Relaxed structures from a DFT study of C on Si's site near the interface of nitrided SiO2 on the polar faces of 4H-SiC

They can include metastable forms and reference structures, such as a clean host or a free molecule. Learned potentials proposed many of the starting structures, and made any amorphous part.

A periodic cell (C84H3N13O62Si121, charge -1, net moment 1 μB), relaxed in r2SCAN:
283
Lattice="11.0972 0 0 -0.4268 11.089 0 -0.4669 -0.38 26.8402" pbc="T T T"
C 7.966 0.689 0.58
C 1.997 2.045 0.727
C 3.213 7.355 0.743
C 10.119 2.909 0.786
C 1.245 5.051 0.833
C 6.357 6.607 0.752
N 5.015 1.414 0.933
N 9.232 5.847 0.935
N 8.642 8.928 0.935
N 5.465 9.596 0.895
N 10.46 10.836 0.934
N 7.101 3.642 0.965
N 4.205 4.321 0.98
Si -0.14 6.464 1.013
C 10.103 9.386 1.009
N 2.487 10.309 0.974
C 0.031 8.44 1.124
Si 9.704 1.092 1.334
Si 5.013 7.906 1.315
Si 7.196 10.04 1.305
Si 1.558 0.296 1.391
Si 6.685 1.94 1.358
Si 3.755 2.616 1.366
Si 0.751 3.358 1.418
Si 8.797 4.178 1.406
Si 5.861 4.823 1.435
Si 2.928 5.544 1.438
Si 8.149 7.147 1.391
Si 1.916 8.681 1.427
Si 4.177 10.794 1.383
C 9.689 1.149 3.232
C 6.727 1.888 3.25
C -0.093 6.332 3.218
C 5.018 7.805 3.227
C 7.159 10.047 3.218
C 1.578 0.392 3.273
C 3.721 2.619 3.263
C 0.75 3.352 3.288
C 8.851 4.123 3.28
C 5.872 4.863 3.303
C 2.893 5.592 3.304
C 8.016 7.096 3.268
C 2.039 8.543 3.302
C 4.168 10.762 3.271
C 10.147 9.278 3.537
Si 6.3 0.168 3.889
Si 3.299 0.895 3.895
Si 0.306 1.632 3.893
Si 8.428 2.393 3.885
Si 5.439 3.122 3.896
Si 2.455 3.859 3.907
Si 10.578 4.638 3.865
Si 7.582 5.365 3.903
Si 4.592 6.092 3.909
Si 1.574 6.814 3.885
Si 9.747 7.533 3.903
Si 6.732 8.316 3.872
Si 3.74 9.033 3.899
Si 0.755 9.761 3.947
Si 8.853 10.514 3.901
C 6.293 0.165 5.795
C 3.304 0.9 5.797
C 0.312 1.63 5.791
C 8.428 2.383 5.786
C 5.445 3.12 5.791
C 2.459 3.858 5.799
C 10.567 4.598 5.782
C 7.573 5.352 5.796
C 4.594 6.088 5.802
C 1.601 6.817 5.804
C 9.705 7.54 5.821
C 6.719 8.305 5.787
C 3.74 9.031 5.805
C 0.766 9.769 5.84
C 8.837 10.519 5.809
Si 1.599 0.4 6.42
Si 9.701 1.142 6.41
Si 6.724 1.889 6.415
Si 3.739 2.628 6.409
Si 0.743 3.365 6.399
Si 8.856 4.117 6.393
Si 5.869 4.851 6.416
Si 2.885 5.591 6.411
Si -0.11 6.322 6.412
Si 8.002 7.069 6.424
Si 5.018 7.806 6.427
Si 2.032 8.531 6.439
Si 10.133 9.275 6.41
Si 7.14 10.024 6.425
Si 4.158 10.756 6.422
C 1.599 0.395 8.302
C 9.703 1.133 8.292
C 6.721 1.887 8.313
C 3.746 2.627 8.296
C 0.749 3.362 8.294
C 8.844 4.114 8.28
C 5.864 4.844 8.314
C 2.892 5.584 8.301
C -0.115 6.328 8.3
C 7.993 7.065 8.326
C 5.009 7.798 8.325
C 2.024 8.53 8.343
C 10.132 9.281 8.32
C 7.135 10.016 8.323
C 4.153 10.752 8.325
Si -0.105 -0.083 8.941
Si 7.999 0.652 8.942
Si 5.011 1.391 8.944
Si 2.046 2.107 8.895
Si 10.108 2.865 8.873
Si 7.148 3.617 8.935
Si 4.159 4.35 8.947
Si 1.178 5.117 8.895
Si 9.284 5.827 8.935
Si 8.426 8.793 8.947
Si 6.287 6.567 8.951
Si 3.303 7.298 8.965
Si 0.305 8.042 8.957
Si 5.431 9.516 8.958
Si 2.442 10.258 8.963
C 10.098 2.858 10.728
C 7.998 0.653 10.845
C 5.004 1.387 10.845
C 2.056 2.092 10.761
C 7.15 3.617 10.839
C 1.178 5.125 10.762
C 9.283 5.82 10.845
C 8.425 8.798 10.847
C -0.099 -0.076 10.853
C 4.159 4.347 10.865
C 6.285 6.563 10.853
C 3.292 7.289 10.878
C 0.291 8.038 10.873
C 5.423 9.503 10.863
C 2.434 10.25 10.879
Si 0.743 3.356 11.163
Si 9.719 1.165 11.447
Si 8.877 4.084 11.447
Si 8 7.066 11.445
Si 1.599 0.416 11.508
Si 6.711 1.893 11.451
Si 3.715 2.62 11.47
Si 5.875 4.84 11.487
Si 2.856 5.559 11.496
Si -0.109 6.295 11.493
Si 4.997 7.769 11.506
Si 1.996 8.515 11.496
Si 10.129 9.301 11.483
Si 7.13 10.018 11.465
Si 4.15 10.746 11.473
C 0.742 3.345 12.89
C 6.693 1.899 13.325
C 8.006 7.073 13.312
C 9.734 1.189 13.352
C 3.696 2.626 13.384
C 8.909 4.066 13.373
C 5.91 4.844 13.409
C 2.832 5.519 13.437
C 4.977 7.737 13.435
C 1.977 8.505 13.386
C 10.121 9.33 13.398
C 7.119 10.025 13.356
C 4.145 10.729 13.367
C 1.599 0.434 13.507
C -0.119 6.27 13.453
Si 0.367 1.856 13.914
Si 8.414 2.374 13.945
Si 2.222 3.753 13.902
Si -0.365 4.4 13.914
Si 7.668 5.346 13.933
Si 3.693 9.001 13.944
Si 6.263 0.174 13.958
Si 3.34 0.902 14.019
Si 5.428 3.137 14
Si 9.686 7.599 13.961
Si 6.709 8.279 13.985
Si 8.813 10.57 13.958
Si 4.556 5.975 14.069
Si 1.576 6.751 14.088
Si 0.724 9.762 14.081
C 0.746 3.318 15.211
O 7.955 5.467 15.549
H 6.726 8.272 15.467
O 3.637 0.972 15.649
O 8.39 2.201 15.589
O 3.495 8.963 15.571
O 8.562 10.752 15.597
N 6.305 0.415 15.707
O 4.534 5.674 15.711
N 9.513 7.791 15.673
N 5.371 3.1 15.763
N 0.74 9.448 15.834
N 1.641 6.818 15.868
Si 7.926 0.761 16.212
Si 5.057 1.464 16.309
H 0.731 3.293 16.301
Si 2.138 8.46 16.304
Si 8.996 6.336 16.431
Si 5 4.485 16.738
O 10.365 5.457 16.695
Si -0.618 8.786 16.706
Si 0.618 6.269 17.172
O 6.138 5.149 17.687
O 0.031 7.691 17.733
O 7.915 0.857 17.795
O 8.235 6.787 17.753
O 2.585 8.45 17.835
O 9.746 9.69 17.832
O 4.906 1.51 17.929
O 3.919 3.921 17.857
Si 6.893 6.312 18.506
O 1.173 5.647 18.584
O 5.961 7.629 18.681
O 0.308 0.621 18.831
Si 4.005 2.581 18.785
O 2.527 1.974 19.027
Si 10.016 10.455 19.224
Si 7.627 0.365 19.3
O 6.052 10.298 19.34
Si 2.474 8.838 19.385
O 2.099 10.411 19.448
Si 1.726 0.721 19.618
Si 5.55 8.788 19.737
O 9.021 -0.238 19.812
O 7.469 5.693 19.87
Si 0.71 6.332 20.021
O 3.962 8.737 19.995
O 10.17 6.153 20.145
O 1.438 7.806 20.097
O 7.414 1.713 20.163
O 4.648 2.801 20.243
O -0.38 9.765 20.55
Si 8.809 5.471 20.754
O 8.951 3.848 20.944
O 6.242 8.355 21.123
O 1.362 0.836 21.207
O 1.285 5.579 21.335
Si 7.929 2.661 21.391
Si 5.143 2.589 21.768
Si 0.172 10.618 21.843
O 6.562 3.353 21.94
O 8.457 6.18 22.145
O 7.54 10.349 22.148
O 5.458 1.043 22.16
O 8.627 1.745 22.534
Si 6.543 9.132 22.493
O 10.471 -0.063 22.785
O 4.001 3.073 22.784
O 1.226 9.847 22.798
Si 8.917 0.223 23.023
Si 1.244 5.681 22.951
O 5.203 9.736 23.15
Si 5.229 0.164 23.503
O 1.846 4.312 23.525
O -0.243 5.872 23.518
Si 7.648 6.562 23.469
O 2.142 6.9 23.503
O 7.22 8.11 23.499
O 6.337 5.628 23.654
O 3.659 0.21 23.787
Si 3.177 3.6 24.062
Si 2.013 10.317 24.145
O 8.552 -0.156 24.573
O 4.491 7.236 24.551
O 8.61 6.45 24.728
O 6.073 0.684 24.801
O 4.178 4.61 24.832
Si 5.242 5.826 24.821
Si 2.916 7.485 24.788
Si 10.025 5.732 24.914
O 2.596 9.043 24.912
O 2.606 2.472 25.068
O 1.508 0.06 25.151
O -0.104 1.984 25.213
O 9.733 4.172 25.15
O 8.187 2.169 25.36
Si 7.536 0.691 25.538
Si 1.395 1.581 25.703
Si 9.656 2.719 25.787
O 6.073 5.956 26.191
O -0.35 6.387 26.156
O 2.53 6.729 26.164
H 0.921 4.592 26.59

A periodic cell (C84H3N13O62Si121, charge -2), relaxed in r2SCAN:
283
Lattice="11.0972 0 0 -0.4268 11.089 0 -0.4669 -0.38 26.8402" pbc="T T T"
C 8.014 0.639 0.613
C 2.102 2.149 0.738
Si -0.152 6.428 0.663
N 0.01 0.248 0.829
C 10.106 3.011 0.781
C 1.249 5.079 0.789
C 6.321 6.576 0.776
C 3.218 7.37 0.782
N 9.231 5.845 0.885
N 5.479 9.571 0.928
N 5.031 1.402 0.951
N 7.105 3.627 0.975
N 4.215 4.343 0.999
N 2.463 10.301 1.006
N 8.577 8.728 1.129
C 0.012 8.217 1.166
Si 9.818 1.171 1.306
Si 1.572 0.429 1.374
Si 6.71 1.908 1.363
Si 3.789 2.643 1.373
Si 0.761 3.391 1.407
Si 8.807 4.191 1.404
Si 5.861 4.808 1.441
Si 2.925 5.562 1.449
Si 8.088 7.06 1.432
Si 5.01 7.899 1.354
Si 7.228 9.982 1.368
Si 4.163 10.776 1.395
Si 1.889 8.653 1.483
C 10.018 8.875 1.727
C 9.692 1.176 3.239
C 10.096 9.292 3.186
C 1.6 0.415 3.291
C 6.733 1.883 3.264
C 3.734 2.622 3.281
C 0.753 3.366 3.287
C 8.848 4.129 3.292
C 5.872 4.857 3.319
C 2.887 5.594 3.319
C 7.998 7.042 3.314
C 5.01 7.802 3.261
C 2.038 8.545 3.342
C 7.147 10.043 3.261
C 4.17 10.762 3.29
C -0.093 6.321 3.36
Si 6.297 0.17 3.902
Si 3.302 0.897 3.905
Si 0.311 1.64 3.881
Si 8.434 2.396 3.885
Si 5.443 3.116 3.904
Si 2.456 3.858 3.909
Si 10.576 4.641 3.886
Si 7.577 5.339 3.938
Si 4.588 6.085 3.92
Si 1.563 6.809 3.913
Si 9.738 7.509 3.904
Si 6.731 8.299 3.891
Si 3.735 9.041 3.92
Si 0.729 9.775 3.881
Si 8.85 10.54 3.858
C 6.293 0.165 5.812
C 3.308 0.898 5.813
C 0.313 1.637 5.794
C 8.425 2.381 5.797
C 5.446 3.118 5.806
C 2.457 3.858 5.81
C 10.558 4.582 5.812
C 7.572 5.34 5.829
C 4.595 6.084 5.819
C 1.614 6.817 5.833
C 9.697 7.569 5.818
C 6.714 8.3 5.804
C 3.737 9.036 5.826
C 0.726 9.763 5.793
C 8.855 10.508 5.777
Si 1.589 0.398 6.397
Si 9.705 1.14 6.394
Si 6.725 1.889 6.421
Si 3.738 2.627 6.413
Si 0.741 3.363 6.406
Si 8.856 4.106 6.411
Si 5.868 4.846 6.429
Si 2.886 5.589 6.421
Si -0.112 6.323 6.39
Si 7.999 7.069 6.427
Si 5.012 7.805 6.434
Si 2.02 8.536 6.426
Si 10.124 9.28 6.419
Si 7.148 10.022 6.413
Si 4.159 10.759 6.432
C 1.596 0.389 8.294
C 9.701 1.129 8.289
C 6.72 1.887 8.325
C 3.746 2.627 8.306
C 0.749 3.359 8.307
C 8.84 4.11 8.299
C 5.86 4.842 8.33
C 2.891 5.582 8.315
C -0.121 6.33 8.297
C 7.993 7.064 8.334
C 5.006 7.797 8.335
C 2.016 8.538 8.341
C 10.129 9.284 8.327
C 7.14 10.017 8.321
C 4.154 10.753 8.338
Si -0.105 -0.082 8.937
Si 8 0.652 8.94
Si 5.01 1.392 8.948
Si 2.045 2.103 8.892
Si 10.107 2.861 8.873
Si 7.145 3.616 8.944
Si 1.173 5.118 8.893
Si 9.283 5.826 8.936
Si 8.424 8.792 8.947
Si 4.155 4.349 8.955
Si 6.285 6.566 8.954
Si 3.297 7.301 8.961
Si 0.302 8.041 8.952
Si 5.433 9.517 8.956
Si 2.44 10.26 8.96
C 10.096 2.855 10.732
C 7.998 0.653 10.849
C 2.055 2.089 10.763
C 7.148 3.617 10.85
C 1.174 5.126 10.765
C 9.281 5.82 10.85
C 8.423 8.799 10.85
C -0.1 -0.074 10.854
C 5.003 1.388 10.852
C 4.157 4.347 10.874
C 6.284 6.563 10.859
C 3.289 7.292 10.879
C 0.289 8.038 10.874
C 5.424 9.504 10.866
C 2.433 10.252 10.882
Si 0.742 3.355 11.16
Si 9.719 1.165 11.447
Si 8.876 4.083 11.446
Si 7.999 7.066 11.444
Si 1.599 0.416 11.506
Si 6.711 1.892 11.453
Si 3.713 2.619 11.47
Si 5.873 4.84 11.489
Si 2.853 5.561 11.493
Si -0.111 6.296 11.491
Si 4.995 7.77 11.503
Si 1.993 8.518 11.493
Si 10.127 9.302 11.479
Si 7.13 10.018 11.465
Si 4.149 10.747 11.471
C 0.742 3.346 12.889
C 6.693 1.898 13.329
C 8.005 7.074 13.313
C 9.733 1.189 13.356
C 3.694 2.626 13.387
C 8.909 4.065 13.375
C 5.909 4.845 13.414
C 2.829 5.521 13.436
C 4.975 7.738 13.436
C 1.976 8.508 13.385
C 10.119 9.333 13.395
C 7.119 10.024 13.359
C 4.145 10.73 13.367
C 1.598 0.436 13.507
C -0.119 6.271 13.453
Si 0.366 1.857 13.913
Si 8.413 2.374 13.947
Si 2.22 3.755 13.901
Si -0.366 4.402 13.912
Si 7.669 5.346 13.931
Si 3.692 9.002 13.941
Si 6.263 0.173 13.959
Si 3.338 0.902 14.018
Si 5.427 3.136 13.999
Si 9.687 7.602 13.954
Si 6.708 8.278 13.985
Si 8.812 10.571 13.959
Si 4.552 5.975 14.067
Si 1.576 6.756 14.083
Si 0.722 9.766 14.076
C 0.745 3.32 15.211
O 7.962 5.469 15.547
H 6.725 8.27 15.467
O 8.388 2.202 15.592
O 3.496 8.97 15.569
O 8.56 10.752 15.6
N 6.304 0.413 15.709
O 3.635 0.969 15.65
O 4.52 5.669 15.709
N 9.519 7.797 15.665
N 5.367 3.096 15.763
N 0.737 9.458 15.829
N 1.644 6.829 15.864
Si 7.924 0.761 16.216
Si 5.055 1.461 16.309
H 0.731 3.296 16.301
Si 2.135 8.473 16.297
Si 9.002 6.344 16.421
Si 4.997 4.482 16.732
O 10.37 5.462 16.69
Si -0.618 8.792 16.701
Si 0.621 6.279 17.163
O 6.147 5.151 17.657
O 8.24 6.811 17.736
O 0.029 7.696 17.727
O 7.913 0.861 17.798
O 2.573 8.485 17.829
O 9.746 9.693 17.829
O 4.904 1.506 17.929
O 3.93 3.922 17.865
Si 6.91 6.299 18.486
O 1.188 5.654 18.564
O 5.976 7.611 18.681
O 0.332 0.614 18.811
Si 4.017 2.581 18.794
O 2.534 1.986 19.037
Si 10.032 10.459 19.22
Si 7.64 0.37 19.308
O 6.073 10.29 19.337
Si 2.482 8.854 19.384
O 2.125 10.428 19.477
Si 1.733 0.732 19.625
Si 5.564 8.78 19.728
O 9.041 -0.223 19.808
O 7.516 5.619 19.803
Si 0.741 6.329 20.011
O 3.975 8.73 19.972
O 1.442 7.817 20.082
O 7.433 1.719 20.17
O 4.673 2.791 20.243
O 10.205 6.135 20.169
O -0.364 9.773 20.543
Si 8.823 5.461 20.752
O 8.978 3.846 20.99
O 6.246 8.338 21.112
O 1.34 0.859 21.203
O 1.388 5.577 21.289
Si 7.942 2.658 21.413
Si 5.161 2.604 21.779
Si 0.168 10.631 21.847
O 6.579 3.374 21.933
O 8.36 6.241 22.068
O 7.525 10.341 22.125
O 5.484 1.07 22.195
Si 6.514 9.139 22.48
O 8.612 1.726 22.554
O 10.452 -0.07 22.772
O 4.012 3.11 22.765
O 1.23 9.878 22.797
Si 1.222 5.651 22.902
Si 8.898 0.197 23.034
O 5.159 9.741 23.093
O -0.342 5.674 23.27
Si 7.584 6.579 23.427
Si 5.229 0.164 23.52
O 1.882 4.338 23.524
O 7.151 8.12 23.512
O 1.929 6.936 23.568
O 6.298 5.628 23.651
O 3.659 0.229 23.782
Si 3.194 3.597 24.069
Si 2.007 10.348 24.158
O 4.376 7.174 24.419
O 8.537 -0.24 24.56
O 8.613 6.451 24.623
Si 9.964 5.607 24.691
O 6.085 0.607 24.829
Si 5.198 5.836 24.818
Si 2.836 7.487 24.787
O 4.197 4.571 24.873
O 2.593 9.06 24.899
O 2.623 2.458 25.037
O 9.555 4.098 24.995
O 1.506 0.094 25.151
O -0.062 2.077 25.234
O 8.203 2.065 25.376
Si 7.554 0.596 25.581
Si 1.412 1.608 25.74
Si 9.637 2.707 25.785
O -0.289 6.24 25.863
O 6.014 6.066 26.182
O 2.539 6.761 26.194
H 1.008 4.539 26.565

A periodic cell (C84H3N13O62Si121, charge -2), relaxed in r2SCAN:
283
Lattice="11.0972 0 0 -0.4268 11.089 0 -0.4669 -0.38 26.8402" pbc="T T T"
C 7.978 0.656 0.576
Si -0.201 6.207 0.642
C 2.011 1.99 0.737
C 1.233 4.95 0.718
C 3.198 7.352 0.745
C 10.09 2.968 0.782
N 9.165 5.759 0.831
C 6.258 6.471 0.769
N 8.124 8.668 0.78
N 5.399 9.595 0.908
N 5.048 1.428 0.958
N 7.071 3.602 0.971
N 4.145 4.286 0.989
N 2.642 10.377 0.991
N 0.454 9.449 1.206
Si 7.148 9.926 1.23
Si 9.847 1.114 1.291
Si 8.026 7.102 1.331
Si 5.017 7.892 1.298
Si 1.489 0.148 1.391
Si 6.719 1.904 1.359
Si 3.739 2.577 1.366
Si 0.75 3.288 1.384
Si 8.754 4.146 1.375
Si 5.804 4.763 1.426
Si 2.884 5.54 1.408
Si 4.231 10.822 1.407
Si 2.066 8.78 1.453
C -0.057 7.31 2.028
C -0.322 8.69 2.058
C 9.714 1.162 3.239
C 5.028 7.803 3.228
C 7.18 10.039 3.211
C 1.591 0.393 3.303
C 6.752 1.886 3.264
C 3.722 2.616 3.276
C 0.75 3.378 3.267
C 8.845 4.129 3.268
C 5.856 4.846 3.307
C 2.866 5.606 3.291
C 8.011 7.059 3.276
C 10.217 9.226 3.343
C 4.217 10.788 3.315
C -0.108 6.487 3.351
C 2.109 8.586 3.354
Si 10.563 4.67 3.818
Si 6.747 8.312 3.846
Si 8.89 10.509 3.806
Si 6.348 0.169 3.898
Si 3.316 0.895 3.898
Si 0.319 1.639 3.883
Si 8.449 2.388 3.873
Si 5.447 3.107 3.894
Si 2.457 3.865 3.895
Si 7.569 5.355 3.901
Si 4.591 6.093 3.892
Si 1.634 6.875 3.943
Si 3.797 9.064 3.923
Si 9.65 7.564 4.023
Si 0.813 9.788 4
C 6.325 0.175 5.815
C 3.32 0.905 5.814
C 0.332 1.651 5.794
C 8.447 2.395 5.79
C 5.457 3.121 5.8
C 2.471 3.872 5.799
C 10.581 4.637 5.754
C 7.576 5.354 5.808
C 4.601 6.095 5.802
C 1.626 6.836 5.845
C 6.729 8.306 5.789
C 3.768 9.047 5.835
C 8.883 10.508 5.757
C 9.69 7.573 5.887
C 0.77 9.774 5.872
Si 1.614 0.42 6.425
Si 9.72 1.145 6.382
Si 6.745 1.898 6.415
Si 3.751 2.635 6.407
Si 0.754 3.386 6.383
Si 8.868 4.129 6.381
Si 5.875 4.852 6.412
Si 2.902 5.597 6.421
Si -0.098 6.346 6.42
Si 7.988 7.074 6.447
Si 5.034 7.813 6.429
Si 10.143 9.297 6.446
Si 7.172 10.026 6.402
Si 4.187 10.772 6.429
Si 2.06 8.55 6.461
C 1.61 0.408 8.312
C 9.715 1.138 8.283
C 6.735 1.899 8.322
C 3.757 2.639 8.303
C 0.757 3.379 8.29
C 8.86 4.127 8.278
C 5.873 4.853 8.321
C 2.906 5.593 8.315
C -0.105 6.341 8.31
C 7.997 7.071 8.347
C 5.022 7.804 8.335
C 10.143 9.297 8.346
C 7.158 10.024 8.318
C 4.17 10.765 8.339
C 2.04 8.545 8.363
Si -0.093 -0.067 8.947
Si 8.013 0.661 8.935
Si 5.025 1.404 8.945
Si 2.057 2.122 8.892
Si 10.118 2.873 8.863
Si 7.162 3.628 8.931
Si 1.189 5.128 8.896
Si 9.294 5.836 8.938
Si 4.171 4.358 8.951
Si 6.294 6.573 8.96
Si 3.318 7.309 8.971
Si 0.319 8.056 8.965
Si 8.435 8.802 8.954
Si 5.449 9.526 8.953
Si 2.459 10.275 8.969
C 10.107 2.867 10.725
C 8.01 0.663 10.846
C 2.065 2.105 10.763
C 7.162 3.629 10.842
C 1.187 5.136 10.767
C -0.089 -0.062 10.861
C 5.015 1.399 10.851
C 4.169 4.357 10.872
C 9.293 5.83 10.851
C 6.293 6.571 10.864
C 3.302 7.3 10.886
C 0.301 8.049 10.882
C 8.434 8.808 10.856
C 5.436 9.513 10.866
C 2.445 10.264 10.888
Si 0.751 3.367 11.162
Si 9.728 1.177 11.447
Si 6.723 1.903 11.448
Si 8.887 4.093 11.445
Si 8.009 7.075 11.446
Si 1.61 0.429 11.509
Si 3.724 2.631 11.47
Si 5.885 4.848 11.488
Si 2.865 5.569 11.495
Si -0.1 6.306 11.494
Si 5.007 7.78 11.508
Si 2.006 8.528 11.498
Si 10.138 9.313 11.485
Si 7.141 10.029 11.466
Si 4.162 10.758 11.472
C 0.748 3.356 12.891
C 6.703 1.909 13.326
C 8.014 7.083 13.315
C 9.742 1.2 13.356
C 3.702 2.636 13.386
C 8.918 4.075 13.376
C 5.917 4.853 13.412
C 2.838 5.53 13.436
C 4.985 7.748 13.44
C 1.986 8.517 13.39
C 10.129 9.342 13.4
C 7.128 10.035 13.359
C 4.154 10.739 13.369
C 1.607 0.446 13.51
C -0.111 6.28 13.454
Si 0.374 1.867 13.915
Si 8.422 2.385 13.947
Si 2.229 3.764 13.901
Si -0.358 4.412 13.914
Si 7.675 5.355 13.931
Si 3.702 9.012 13.947
Si 6.272 0.184 13.957
Si 3.347 0.912 14.019
Si 5.435 3.145 13.998
Si 9.694 7.611 13.957
Si 6.717 8.289 13.987
Si 8.821 10.582 13.959
Si 4.56 5.984 14.065
Si 1.584 6.763 14.084
Si 0.732 9.775 14.081
C 0.754 3.331 15.213
O 7.958 5.479 15.548
H 6.736 8.283 15.469
O 8.395 2.211 15.593
O 3.502 8.974 15.575
O 8.569 10.763 15.599
N 6.311 0.423 15.706
O 3.642 0.978 15.65
O 4.522 5.677 15.706
N 9.521 7.806 15.669
N 5.375 3.105 15.761
N 0.746 9.462 15.836
N 1.644 6.831 15.865
Si 7.931 0.769 16.213
Si 5.062 1.47 16.308
H 0.741 3.306 16.302
Si 2.142 8.471 16.303
Si 8.995 6.355 16.425
Si 4.994 4.489 16.729
O 10.361 5.471 16.693
Si -0.614 8.799 16.704
Si 0.617 6.282 17.161
O 6.135 5.162 17.661
O 8.223 6.823 17.736
O 0.032 7.701 17.729
O 7.914 0.859 17.795
O 2.586 8.461 17.834
O 9.746 9.697 17.829
O 4.91 1.515 17.927
O 3.92 3.925 17.854
Si 6.89 6.317 18.487
O 1.176 5.652 18.565
O 5.953 7.624 18.692
O 0.305 0.63 18.82
Si 4.006 2.584 18.783
O 2.525 1.978 19.011
Si 10.015 10.464 19.222
Si 7.622 0.365 19.3
O 6.049 10.295 19.332
Si 2.469 8.847 19.385
O 2.097 10.419 19.444
Si 1.721 0.73 19.611
Si 5.546 8.79 19.746
O 9.017 -0.236 19.808
O 7.485 5.648 19.813
Si 0.716 6.329 20.005
O 3.956 8.741 19.997
O 10.177 6.137 20.147
O 1.429 7.811 20.085
O 7.404 1.713 20.156
O 4.644 2.801 20.239
O -0.376 9.779 20.542
Si 8.802 5.455 20.735
O 8.946 3.837 20.948
O 6.239 8.36 21.128
O 1.354 0.855 21.195
O 1.33 5.565 21.291
Si 7.917 2.652 21.394
Si 5.127 2.583 21.772
Si 0.173 10.633 21.84
O 6.55 3.348 21.935
O 8.379 6.189 22.087
O 5.446 1.038 22.155
O 7.555 10.333 22.156
O 8.619 1.736 22.524
Si 6.543 9.131 22.508
O 10.471 -0.053 22.777
O 3.969 3.064 22.765
O 1.24 9.86 22.771
Si 1.244 5.66 22.906
Si 8.916 0.221 23.04
O 5.202 9.74 23.149
O -0.278 5.875 23.386
Si 7.561 6.522 23.422
Si 5.234 0.17 23.516
O 1.791 4.274 23.49
O 2.122 6.866 23.503
O 7.198 8.082 23.5
O 6.242 5.607 23.606
O 3.662 0.21 23.792
Si 3.122 3.566 24.048
Si 2.015 10.313 24.139
O 8.555 -0.151 24.578
O 8.535 6.302 24.649
O 4.465 7.213 24.56
O 6.091 0.701 24.786
O 4.098 4.595 24.812
Si 9.997 5.706 24.773
Si 5.19 5.788 24.825
Si 2.895 7.468 24.789
O 2.592 9.026 24.871
O 2.557 2.434 25.038
O 1.491 0.02 25.145
O 9.87 4.149 25.113
O -0.127 1.913 25.239
O 8.196 2.182 25.339
Si 7.546 0.693 25.57
Si 1.378 1.531 25.736
Si 9.663 2.709 25.796
O -0.417 6.489 25.999
O 6.02 5.866 26.186
O 2.475 6.74 26.163
H 0.994 4.403 26.497
